Simulation summary

## Be17 Mg2 (101̄1) (R3̄m, No. 166)
r²SCAN results
adsorption energy of intact H₂ (r²SCAN): -0.27 eV